Computed values

Compound, Space group, System, Functional, Remark, Result, measured
NiHfO3, R-3, spins ferromagnetic, DFT (PBE), -, largest spin moment on one atom 1.578 μB, -
CsNiCl3, "P63/mmc, hexagonal", -, TPSS, -, largest spin moment on one atom 1.513 μB, "ordered moment = 1 μB (hexagonal, for Ni, 1.6 K)"
CdI2-type CoBr2, -, spins alternating (10-11) planes, DFT-LDA, -, largest spin moment on one atom 1.725 μB, "CoBr2 (hexagonal, P-3m1): ordered moment = 2.8 μB (for Co, neutron diffraction)"
NdY2O4Cl, "P4/mmm, tetragonal", -, DFT (PBE), -, largest spin moment on one atom 2.809 μB, -
K2NiO2, "I4/mmm, tetragonal", -3.6% biaxial strain in the (001) plane, PW91, -, "largest spin moment on one atom 1.267 μB; energy relative to the unstrained cell 10.19 meV/atom; mean in-plane stress, positive in tension -2.416 GPa", -
zinc-blende MnTe, -, at 3 GPa, HSE06 hybrid DFT, -, largest spin moment on one atom 4.527 μB, "MnTe (NiAs type, P63/mmc) at ambient pressure: ordered moment = 5 μB (for Mn)"
V4Ni4SnSi3, "P-43m, cubic", -2.4% uniaxial strain along [111], DFT-LDA, -, largest spin moment on one atom 1.051 μB, -
Cs4Mn3ZnF12, "R-3m, rhombohedral", -, PBE+U, -, largest spin moment on one atom 4.670 μB, -
EuY2O4, "Fd-3m, cubic", -, PBE+U, -, largest spin moment on one atom 6.710 μB, -
SrCu2B2O6, I4/mcm, +3% biaxial strain in the (100) plane, RPBE+U, not the ground state; doubtful, largest spin moment on one atom 0.718 μB, -
Co4MnC2P, I4/mcm, -, DFT (PBE), -, largest spin moment on one atom 2.060 μB, -
MgZnFe4O8, R3m, -, PBE+U, -, largest spin moment on one atom 4.270 μB, -